Relaxed structures from a DFT study of these cases:
- an O vacancy with added 2 F near the interface of orthorhombic HfO2(100) on amorphous SiO2
- an O vacancy near the interface of orthorhombic HfO2(100) on amorphous SiO2

They can include metastable forms and reference structures, such as a clean host or a free molecule. Learned potentials proposed many of the starting structures, and made any amorphous part.

A periodic cell (F2Hf50O173Si37), relaxed in r2SCAN:
262
Lattice="11.2608 0 0 0.0512 11.2991 0 0 0 25.829" pbc="T T T"
O 11.158 10.239 0.033
O 6.702 1.091 0.149
O 2.867 6.017 0.172
O 4.928 7.653 0.206
O 7.236 8.85 0.25
O 9.272 1.918 0.297
O 0.335 6.767 0.318
O 4.857 4.148 0.418
O 2.451 10.922 0.386
Hf 2.412 1.853 0.938
Hf 9.078 4.124 0.949
Hf 1.088 4.961 0.944
Hf 3.549 9.296 1.069
Hf 11.261 8.586 1.173
Hf 6.815 10.695 1.245
Hf 4.626 5.884 1.279
Hf 10.434 0.629 1.431
Hf 5.886 2.805 1.355
Hf 8.205 7.396 1.391
O 8.766 10.717 1.739
O 4.234 1.605 1.77
O 10.871 3.694 1.837
O 6.564 6.199 1.861
O 1.859 8.429 1.883
O 0.965 1.108 2.44
O 7.687 3.332 2.417
O 2.033 3.415 2.423
O 5.328 10.065 2.384
O 9.904 7.917 2.541
O 8.873 5.605 2.568
O 4.165 7.899 2.637
O 6.478 1.026 2.724
O 3.245 5.586 2.667
O 11.012 10.206 2.666
O 0.74 6.119 2.939
O 5.312 4.004 3.032
O 7.495 8.65 2.982
O 3.034 10.685 3.015
O 9.783 1.63 3.115
Hf 4.606 0.525 3.589
Hf 0.285 2.861 3.603
Hf 7.052 5.118 3.636
Hf 2.433 7.316 3.605
Hf 9.258 9.679 3.7
Hf 5.65 8.579 3.949
Hf 7.937 1.829 4.011
Hf 3.442 4.081 4.013
Hf 10.288 6.3 4.006
Hf 1.279 10.857 3.967
O 3.507 1.983 4.447
O 10.32 4.241 4.507
O 5.822 6.519 4.466
O 1.264 8.769 4.492
O 8.091 11.073 4.524
O 0.531 1.308 5.002
O 7.292 3.584 5.047
O 9.551 8.102 5.04
O 5.072 10.341 5.007
O 2.759 5.832 5.111
O 1.691 3.561 5.208
O 8.456 5.834 5.197
O 3.946 8.077 5.234
O 10.693 10.365 5.247
O 6.182 1.319 5.313
O 4.678 4.273 5.717
O 0.191 6.535 5.719
O 6.94 8.813 5.679
O 2.482 11.07 5.705
O 9.147 2.049 5.753
Hf 2.324 1.821 6.257
Hf 9.096 4.102 6.274
Hf 4.584 6.353 6.262
Hf 0.099 8.629 6.25
Hf 6.855 10.878 6.266
Hf 10.349 0.66 6.589
Hf 5.869 2.9 6.646
Hf 1.388 5.146 6.645
Hf 8.112 7.431 6.581
Hf 3.669 9.672 6.592
O 6.431 6.231 7.097
O 1.94 8.553 7.116
O 4.141 1.766 7.175
O 10.921 3.989 7.155
O 8.663 10.826 7.168
O 0.855 1.164 7.554
O 9.894 7.966 7.627
O 5.425 10.236 7.638
O 7.647 3.454 7.699
O 3.179 5.671 7.671
O 8.783 5.694 7.823
O 4.298 7.975 7.83
O 11.026 10.208 7.805
O 2.018 3.408 7.907
O 6.533 1.184 7.957
O 0.795 6.273 8.333
O 7.536 8.57 8.326
O 9.772 1.772 8.425
O 5.282 3.974 8.406
O 3.102 10.812 8.353
Hf 4.752 0.679 8.935
Hf 0.216 2.912 8.917
Hf 6.967 5.229 8.89
Hf 2.526 7.45 8.851
Hf 9.232 9.744 8.863
Hf 1.26 10.833 9.13
Hf 10.201 6.451 9.169
Hf 7.934 1.953 9.332
Hf 3.461 4.063 9.314
Hf 5.713 8.713 9.269
O 1.234 8.775 9.64
O 5.731 6.62 9.659
O 10.347 4.372 9.851
O 0.719 1.287 10.041
O 3.57 1.996 9.975
O 8.287 11.251 9.979
O 2.76 5.857 10.207
O 9.587 8.193 10.22
O 5.15 10.471 10.241
O 7.322 3.734 10.381
O 8.426 5.986 10.387
O 10.706 10.405 10.356
O 3.902 8.213 10.494
O 6.192 1.485 10.6
O 1.66 3.568 10.605
O 4.689 4.335 11.009
O 0.048 6.614 10.975
O 6.984 8.947 10.956
O 2.288 10.876 11.085
O 9.141 2.23 11.157
Hf 4.503 6.434 11.394
Hf 0.166 8.695 11.43
Hf 2.2 1.639 11.49
Hf 9.054 4.29 11.491
Hf 9.905 0.421 11.684
Hf 6.71 10.955 11.655
Hf 1.276 5.303 11.76
Hf 8.242 7.574 11.833
Hf 5.92 3.078 12.074
O 6.408 6.357 12.143
O 1.87 8.291 12.263
Hf 3.376 9.559 12.262
F 0.353 1.436 12.43
O 10.837 4.015 12.557
O 8.424 11.027 12.605
O 3.086 5.792 12.739
O 3.486 1.021 12.921
O 9.905 8.211 12.868
O 8.803 5.818 12.983
O 10.972 10.361 12.954
O 6.101 1.301 13.104
O 4.647 7.746 13.133
O 5.204 10.387 13.075
O 7.485 3.814 13.194
O 1.847 3.285 13.309
O 4.532 3.416 13.533
O 7.312 8.266 13.54
O 0.896 6.051 13.598
Si 6.122 7.222 13.558
Si 4.801 0.552 13.758
Si 0.255 3.383 13.871
Si 10.348 9.293 14.027
Si 7.84 5.149 14.132
O 2.744 9.921 14.143
Si 2.372 6.195 14.211
Si 3.174 3.541 14.358
O 10.77 2.133 14.543
O 6.51 6.005 14.61
O 0.37 8.717 14.806
F 0.347 4.313 15.123
O 2.952 4.957 15.091
O 2.644 7.485 15.115
Si 1.945 8.95 15.14
O 9.223 9.601 15.154
O 4.75 0.72 15.383
O 2.83 2.393 15.458
O 8.735 4.922 15.462
O 0.288 0.159 15.997
Si 10.844 1.596 16.075
Si 4.059 1.852 16.349
O 9.447 7.314 16.4
O 4.978 3.195 16.532
O 9.313 1.446 16.564
Si 9.202 8.902 16.634
Si 9.348 5.744 16.74
O 1.87 9.49 16.688
O 0.368 2.585 17.101
O 10.724 5.07 17.24
Si 0.599 10.367 17.172
O 7.411 3.099 17.285
O 7.782 9.122 17.446
O 10.472 9.534 17.44
Si 5.958 3.605 17.748
O 3.633 1.386 17.848
Si 8.558 2.12 17.821
Si 10.989 3.715 18.084
O 8.472 5.552 18.058
O 5.97 5.169 18.193
O 0.953 11.212 18.512
O 7.886 0.938 18.679
O 9.636 3.003 18.661
Si 7.035 8.887 18.898
O 5.514 2.735 19.033
Si 7.241 5.8 19.023
O 5.409 9.01 19.138
Si 4.216 1.823 19.317
O 0.669 4.125 19.323
O 7.276 7.366 19.344
O 1.131 6.784 19.628
Si 8.374 0.072 19.948
O 7.708 9.929 19.938
Si 0.295 10.871 19.948
O 10.005 11.218 19.909
O 4.697 0.509 20.1
O 0.478 9.289 20.1
Si 1.099 5.31 20.317
O 3.015 8.578 20.29
O 3.256 2.625 20.367
O 7.431 5.026 20.423
Si 1.475 8.112 20.505
Si 4.61 8.706 20.541
O 2.597 5.072 20.852
O 0.905 0.418 21.138
O 5.039 4.35 21.17
O 8.029 0.897 21.268
O 5.153 7.38 21.306
Si 3.531 3.887 21.385
O 0.162 5.386 21.649
Si 4.645 0.131 21.677
Si 6.533 4.587 21.691
O 4.92 9.844 21.658
O 1.073 7.811 22.048
O 3.228 0.47 22.313
O 7.139 3.22 22.273
Si 7.217 1.624 22.42
Si 1.655 0.661 22.531
O 5.753 0.951 22.52
O 6.453 5.74 22.831
Si 0.44 6.511 22.795
Si 5.429 7.001 22.86
O 3.34 3.671 22.986
O 1.357 2.137 23.131
O 4.048 6.684 23.623
O 10.342 6.716 23.641
O 6.147 8.207 23.703
O 1.24 10.875 23.651
O 8.078 1.388 23.776
O 1.591 6.141 23.858
Si 2.491 2.845 24.097
Si 2.788 6.936 24.638
O 3.302 1.735 24.925
O 2.616 8.468 25.135
Si 10.141 6.429 25.239
Si 5.862 8.682 25.205
Si 1.149 11.073 25.233
Si 7.902 1.93 25.259
O 1.873 3.578 25.467
O 10.635 4.779 25.499
O 7.413 3.432 25.611
O 5.193 10.108 25.592
O 0.592 1.244 25.75
O 8.597 5.893 25.796
O 9.649 7.985 25.816

A periodic cell (F2Hf50O173Si37, charge +1, net moment 1 μB), relaxed in r2SCAN:
262
Lattice="11.2608 0 0 0.0512 11.2991 0 0 0 25.829" pbc="T T T"
O 11.155 10.234 0.035
O 6.699 1.084 0.15
O 2.86 6.015 0.157
O 4.923 7.655 0.204
O 9.269 1.904 0.297
O 0.331 6.756 0.314
O 7.232 8.842 0.259
O 4.85 4.135 0.427
O 2.447 10.918 0.387
Hf 2.415 1.842 0.933
Hf 9.078 4.111 0.942
Hf 1.085 4.95 0.932
Hf 3.544 9.289 1.063
Hf 11.258 8.575 1.165
Hf 6.812 10.688 1.243
Hf 4.619 5.883 1.26
Hf 10.434 0.616 1.427
Hf 5.886 2.792 1.353
Hf 8.202 7.383 1.387
O 8.764 10.701 1.747
O 4.234 1.59 1.777
O 10.871 3.684 1.837
O 6.556 6.184 1.863
O 1.854 8.419 1.889
O 0.963 1.094 2.443
O 7.688 3.32 2.417
O 2.034 3.401 2.429
O 5.332 10.054 2.391
O 9.904 7.903 2.539
O 8.87 5.591 2.57
O 4.163 7.89 2.639
O 6.481 1.013 2.727
O 3.252 5.573 2.661
O 11.013 10.191 2.669
O 0.742 6.106 2.943
O 5.316 3.972 3.048
O 7.497 8.624 2.995
O 3.034 10.671 3.021
O 9.783 1.616 3.118
Hf 4.607 0.511 3.585
Hf 0.286 2.844 3.596
Hf 7.046 5.1 3.627
Hf 2.43 7.299 3.595
Hf 9.255 9.663 3.691
Hf 5.647 8.563 3.945
Hf 7.938 1.814 4.004
Hf 3.442 4.062 4.002
Hf 10.285 6.284 3.996
Hf 1.278 10.841 3.963
O 3.504 1.963 4.456
O 10.319 4.225 4.51
O 5.818 6.501 4.472
O 1.269 8.75 4.503
O 8.092 11.057 4.53
O 0.53 1.29 5.007
O 7.295 3.566 5.05
O 9.553 8.084 5.041
O 5.07 10.324 5.011
O 2.758 5.812 5.107
O 1.689 3.543 5.21
O 8.451 5.818 5.197
O 3.945 8.06 5.244
O 6.178 1.301 5.314
O 10.691 10.345 5.251
O 4.677 4.253 5.723
O 0.185 6.515 5.726
O 6.938 8.796 5.689
O 2.477 11.049 5.716
O 9.146 2.029 5.759
Hf 4.586 6.33 6.249
Hf 0.095 8.607 6.242
Hf 2.322 1.8 6.25
Hf 9.097 4.083 6.261
Hf 6.855 10.859 6.258
Hf 10.347 0.638 6.58
Hf 5.874 2.88 6.635
Hf 1.385 5.124 6.632
Hf 8.114 7.413 6.57
Hf 3.669 9.653 6.588
O 6.429 6.218 7.105
O 1.932 8.539 7.136
O 4.138 1.756 7.186
O 10.92 3.966 7.156
O 8.662 10.802 7.175
O 0.849 1.142 7.56
O 9.887 7.95 7.635
O 5.422 10.218 7.638
O 7.648 3.439 7.704
O 3.177 5.648 7.668
O 8.786 5.675 7.819
O 4.295 7.958 7.845
O 11.028 10.181 7.813
O 2.012 3.384 7.906
O 6.536 1.167 7.96
O 0.796 6.256 8.339
O 7.535 8.549 8.343
O 9.766 1.745 8.431
O 5.29 3.956 8.41
O 3.099 10.79 8.37
Hf 2.523 7.427 8.835
Hf 4.752 0.655 8.926
Hf 0.201 2.879 8.901
Hf 6.975 5.212 8.877
Hf 9.225 9.727 8.858
Hf 1.253 10.804 9.125
Hf 10.198 6.426 9.157
Hf 7.928 1.942 9.33
Hf 3.473 4.023 9.277
Hf 5.715 8.697 9.263
O 5.726 6.596 9.666
O 1.259 8.75 9.69
O 10.338 4.353 9.835
O 3.556 1.966 9.972
O 8.29 11.241 9.992
O 0.71 1.247 10.052
O 2.765 5.819 10.195
O 9.603 8.17 10.238
O 5.159 10.448 10.234
O 7.314 3.724 10.389
O 8.42 5.979 10.385
O 10.701 10.379 10.355
O 3.892 8.177 10.53
O 6.191 1.47 10.608
O 1.647 3.546 10.589
O 4.672 4.304 11.014
O 0.048 6.571 10.985
O 6.984 8.934 10.966
O 2.292 10.827 11.138
O 9.154 2.232 11.16
Hf 4.529 6.39 11.378
Hf 0.127 8.674 11.425
Hf 2.197 1.601 11.484
Hf 9.049 4.29 11.481
Hf 9.904 0.417 11.672
Hf 1.32 5.259 11.675
Hf 6.705 10.947 11.653
Hf 8.235 7.564 11.842
Hf 5.926 3.064 12.084
O 6.409 6.345 12.152
O 1.829 8.15 12.33
Hf 3.369 9.482 12.272
F 0.346 1.473 12.453
O 10.878 4.086 12.518
O 8.425 11.034 12.604
O 3.049 5.793 12.731
O 3.472 1.118 12.947
O 9.898 8.202 12.886
O 10.978 10.346 12.937
O 8.803 5.809 12.987
O 5.128 10.396 13.046
O 6.086 1.284 13.116
O 7.5 3.798 13.197
O 4.623 7.69 13.171
O 1.861 3.375 13.303
O 7.29 8.261 13.546
O 4.569 3.487 13.557
O 0.905 6.287 13.613
Si 6.12 7.197 13.576
Si 4.765 0.562 13.762
Si 0.27 3.442 13.837
Si 10.343 9.302 14.032
Si 7.848 5.131 14.142
O 2.71 9.932 14.117
Si 2.479 6.29 14.222
Si 3.199 3.588 14.357
O 10.791 2.248 14.568
O 6.51 5.98 14.617
O 0.366 8.742 14.829
F 0.33 4.558 14.952
O 2.948 5.016 15.089
O 9.21 9.617 15.142
O 2.678 7.553 15.165
Si 1.932 9.005 15.172
O 4.708 0.727 15.384
O 2.832 2.454 15.455
O 8.745 4.932 15.47
O 0.292 0.21 15.97
Si 10.865 1.654 16.079
Si 4.049 1.88 16.355
O 9.439 7.337 16.4
O 4.992 3.205 16.53
O 9.336 1.495 16.553
Si 9.186 8.928 16.631
Si 9.349 5.767 16.748
O 1.861 9.563 16.703
O 0.407 2.657 17.067
O 10.743 5.1 17.209
Si 0.573 10.431 17.171
O 7.423 3.115 17.299
O 7.767 9.144 17.435
O 10.455 9.582 17.421
O 3.608 1.42 17.848
Si 8.582 2.146 17.825
Si 5.967 3.613 17.757
Si 11.014 3.758 18.076
O 8.491 5.557 18.071
O 5.983 5.177 18.197
O 0.843 0.001 18.5
O 7.929 0.947 18.667
O 9.673 3.027 18.651
Si 7.026 8.9 18.891
O 5.512 2.735 19.031
Si 7.251 5.812 19.03
O 5.403 9.011 19.13
Si 4.204 1.837 19.322
O 0.7 4.16 19.307
O 7.287 7.381 19.329
O 1.162 6.805 19.622
O 7.691 9.946 19.928
Si 0.292 10.897 19.95
Si 8.371 0.081 19.954
O 0.52 9.317 20.036
O 9.997 11.199 19.967
O 4.673 0.513 20.092
Si 1.121 5.336 20.317
O 3.028 8.597 20.322
O 3.254 2.642 20.376
O 7.438 5.045 20.433
Si 1.485 8.137 20.5
Si 4.625 8.718 20.547
O 2.61 5.091 20.871
O 0.917 0.431 21.137
O 5.052 4.351 21.176
O 8.003 0.922 21.255
O 5.17 7.388 21.304
Si 3.541 3.901 21.396
O 0.162 5.41 21.632
Si 4.647 0.14 21.673
Si 6.543 4.601 21.702
O 4.959 9.858 21.655
O 1.031 7.848 22.032
O 3.23 0.45 22.323
O 7.158 3.241 22.29
Si 7.209 1.644 22.419
Si 1.66 0.66 22.534
O 5.737 0.99 22.511
O 6.454 5.75 22.844
Si 0.425 6.534 22.78
Si 5.433 7.012 22.861
O 3.351 3.681 22.998
O 1.37 2.136 23.135
O 4.046 6.702 23.618
O 10.33 6.711 23.637
O 1.232 10.874 23.65
O 6.151 8.217 23.705
O 8.069 1.38 23.772
O 1.583 6.168 23.837
Si 2.503 2.844 24.097
Si 2.781 6.944 24.627
O 3.313 1.734 24.93
O 2.607 8.471 25.142
Si 10.136 6.42 25.232
Si 5.862 8.684 25.206
Si 1.146 11.067 25.231
Si 7.9 1.92 25.255
O 1.876 3.572 25.469
O 10.632 4.768 25.494
O 7.411 3.421 25.613
O 5.192 10.108 25.599
O 0.591 1.238 25.753
O 8.594 5.881 25.797
O 9.643 7.974 25.815

A periodic cell (F2Hf50O173Si37, charge +1, net moment 1 μB), relaxed in r2SCAN:
262
Lattice="11.2608 0 0 0.0512 11.2991 0 0 0 25.829" pbc="T T T"
O 9.632 8.011 0.022
O 11.158 10.256 0.035
O 6.704 1.098 0.125
O 2.862 6.038 0.209
O 4.923 7.66 0.229
O 9.267 1.921 0.297
O 7.224 8.86 0.276
O 4.856 4.159 0.424
O 0.313 6.781 0.36
O 2.445 10.938 0.397
Hf 2.411 1.862 0.94
Hf 9.068 4.134 0.941
Hf 1.076 4.964 0.928
Hf 3.54 9.308 1.082
Hf 11.246 8.609 1.19
Hf 6.802 10.713 1.241
Hf 5.884 2.806 1.343
Hf 4.621 5.888 1.295
Hf 10.427 0.635 1.43
Hf 8.194 7.409 1.414
O 4.229 1.611 1.788
O 10.859 3.703 1.838
O 8.753 10.716 1.752
O 6.554 6.207 1.883
O 1.844 8.446 1.905
O 7.675 3.342 2.414
O 2.022 3.423 2.426
O 5.329 10.078 2.407
O 0.951 1.115 2.457
O 8.861 5.607 2.579
O 9.896 7.925 2.566
O 6.478 1.035 2.713
O 3.246 5.596 2.693
O 4.15 7.913 2.656
O 10.998 10.216 2.68
O 5.299 3.997 3.04
O 0.731 6.118 2.966
O 7.483 8.637 3.019
O 3.023 10.694 3.041
O 9.769 1.633 3.122
Hf 4.605 0.534 3.597
Hf 0.269 2.861 3.6
Hf 7.033 5.117 3.635
Hf 2.411 7.318 3.608
Hf 9.239 9.683 3.708
Hf 7.924 1.83 4.004
Hf 3.422 4.075 4.01
Hf 10.27 6.299 4.007
Hf 5.63 8.579 3.962
Hf 1.265 10.858 3.976
O 3.477 1.972 4.466
O 10.297 4.234 4.52
O 5.797 6.514 4.485
O 1.244 8.767 4.516
O 8.061 11.072 4.537
O 0.506 1.31 5.032
O 5.038 10.337 5.034
O 7.273 3.576 5.051
O 2.731 5.826 5.125
O 9.525 8.1 5.058
O 1.665 3.558 5.208
O 8.429 5.829 5.207
O 6.14 1.314 5.289
O 3.919 8.071 5.257
O 10.665 10.362 5.262
O 4.651 4.266 5.723
O 0.154 6.528 5.741
O 6.91 8.808 5.708
O 2.438 11.057 5.736
O 9.118 2.034 5.767
Hf 2.294 1.814 6.259
Hf 9.074 4.094 6.271
Hf 4.553 6.343 6.258
Hf 0.065 8.622 6.254
Hf 6.821 10.873 6.258
Hf 10.323 0.652 6.599
Hf 5.842 2.89 6.628
Hf 1.353 5.134 6.634
Hf 8.091 7.419 6.581
Hf 3.624 9.656 6.609
O 6.397 6.235 7.113
O 1.893 8.536 7.148
O 4.118 1.74 7.182
O 10.895 3.969 7.169
O 8.632 10.805 7.181
O 0.831 1.155 7.611
O 7.615 3.44 7.698
O 3.141 5.657 7.681
O 9.86 7.955 7.651
O 5.395 10.208 7.674
O 8.759 5.679 7.83
O 10.996 10.191 7.829
O 6.506 1.149 7.914
O 1.998 3.389 7.892
O 4.242 7.957 7.862
O 0.758 6.257 8.348
O 9.749 1.746 8.428
O 5.256 3.97 8.393
O 7.498 8.538 8.359
O 3.052 10.8 8.367
Hf 4.732 0.639 8.897
Hf 0.197 2.896 8.92
Hf 6.921 5.224 8.879
Hf 2.466 7.423 8.866
Hf 9.194 9.722 8.858
Hf 10.172 6.427 9.185
Hf 1.205 10.854 9.154
Hf 7.896 1.932 9.288
Hf 3.427 4.099 9.278
Hf 5.671 8.658 9.272
O 5.658 6.594 9.681
O 1.216 8.774 9.713
O 3.585 1.992 9.936
O 10.329 4.369 9.86
O 8.211 11.206 9.987
O 0.66 1.298 10.163
O 2.719 5.843 10.223
O 9.56 8.172 10.245
O 5.017 10.424 10.313
O 7.264 3.708 10.363
O 8.385 5.958 10.379
O 10.644 10.411 10.385
O 6.138 1.446 10.542
O 1.654 3.549 10.539
O 3.834 8.189 10.553
O 4.634 4.311 11.013
O 0.068 6.617 11.022
O 6.905 8.898 10.967
O 2.271 10.888 11.027
O 9.062 2.175 11.063
Hf 2.297 1.646 11.417
Hf 4.424 6.384 11.445
Hf 0.064 8.716 11.426
Hf 8.984 4.242 11.466
Hf 6.667 10.918 11.6
Hf 9.762 0.396 11.748
Hf 1.167 5.179 11.802
Hf 8.169 7.521 11.838
Hf 5.882 3.04 12.032
O 6.359 6.283 12.143
Hf 3.489 9.65 12.102
O 10.823 3.82 12.428
O 1.878 8.404 12.355
O 8.354 10.846 12.596
F 0.551 1.252 12.688
O 2.925 5.775 12.755
O 3.506 0.777 12.864
O 9.841 8.154 12.858
O 6.108 1.238 13.041
O 8.781 5.739 12.953
O 10.912 10.3 12.957
O 1.822 3.125 13.143
O 5.245 10.285 13.118
O 7.439 3.756 13.173
O 4.605 7.647 13.176
O 4.426 3.264 13.447
F 9.834 1.83 13.476
Si 0.087 2.696 13.462
Si 6.08 7.124 13.58
O 7.281 8.157 13.566
O 0.731 5.769 13.719
Si 4.852 0.478 13.753
Si 10.259 9.234 14.019
O 2.58 9.724 13.982
Si 7.824 5.079 14.123
Si 3.057 3.365 14.282
Si 2.216 6.008 14.264
O 6.473 5.895 14.608
O 0.269 8.611 14.787
O 0.175 2.756 15.032
O 2.83 4.751 15.072
O 2.509 7.321 15.134
Si 1.838 8.788 15.101
O 9.166 9.576 15.149
O 4.815 0.66 15.368
O 2.848 2.22 15.407
O 8.739 4.918 15.438
O 0.425 0.282 16.022
Si 4.11 1.808 16.326
Si 11.148 1.777 16.283
O 9.529 7.297 16.401
O 9.55 1.663 16.534
O 5.01 3.166 16.475
Si 9.229 8.882 16.634
O 1.869 9.471 16.576
Si 9.417 5.712 16.697
O 10.795 4.934 17.062
Si 0.651 10.395 17.134
O 7.458 3.085 17.205
O 7.819 9.099 17.44
O 10.509 9.585 17.372
O 0.59 2.549 17.515
Si 6.01 3.597 17.681
O 3.69 1.37 17.832
Si 8.653 2.183 17.776
O 6.074 5.166 18.106
O 8.603 5.562 18.066
Si 11.026 3.773 18.191
O 1.058 11.132 18.513
O 7.999 0.939 18.567
O 9.633 3.091 18.707
Si 7.087 8.896 18.905
O 5.556 2.756 18.982
Si 7.318 5.798 18.979
O 5.469 9.051 19.17
Si 4.257 1.851 19.298
O 7.307 7.362 19.318
O 0.609 4.327 19.414
O 1.247 6.906 19.713
O 10.028 0.029 19.876
Si 8.439 0.119 19.889
O 7.81 9.954 19.896
Si 0.349 10.912 19.953
O 4.731 0.552 20.108
O 0.455 9.338 20.208
O 3.289 2.671 20.332
O 7.466 5.036 20.388
Si 1.145 5.443 20.406
O 3.051 8.763 20.358
Si 1.537 8.232 20.603
Si 4.662 8.788 20.577
O 2.625 5.106 20.922
O 0.982 0.477 21.117
O 8.027 0.954 21.19
O 5.082 4.356 21.152
O 5.129 7.427 21.327
Si 3.572 3.904 21.387
Si 4.7 0.188 21.689
Si 6.575 4.62 21.666
O 0.177 5.524 21.704
O 5.047 9.911 21.684
O 1.17 7.904 22.152
O 3.275 0.479 22.336
O 7.215 3.275 22.266
Si 7.267 1.677 22.385
Si 1.701 0.688 22.532
O 5.787 1.048 22.515
O 6.475 5.777 22.801
Si 0.468 6.616 22.862
Si 5.432 7.018 22.869
O 3.405 3.666 22.991
O 1.4 2.161 23.136
O 1.255 10.906 23.648
O 8.116 1.41 23.748
O 4.064 6.68 23.652
O 10.358 6.813 23.686
O 6.147 8.218 23.725
O 1.593 6.166 23.919
Si 2.533 2.865 24.101
Si 2.809 6.953 24.669
O 3.328 1.755 24.949
Si 7.909 1.936 25.235
O 2.627 8.485 25.16
Si 5.855 8.688 25.224
Si 1.15 11.091 25.232
Si 10.13 6.461 25.263
O 1.887 3.596 25.464
O 10.623 4.801 25.492
O 7.415 3.437 25.6
O 5.184 10.115 25.611
O 0.592 1.261 25.758
O 8.588 5.914 25.81
